{"formula": "LiRuIn2", "sg": "Fm-3m, #225", "case": "r2SCAN-relaxed structure", "xc": "r2SCAN", "mean Fermi velocity [×10⁵ m/s]": 7.47}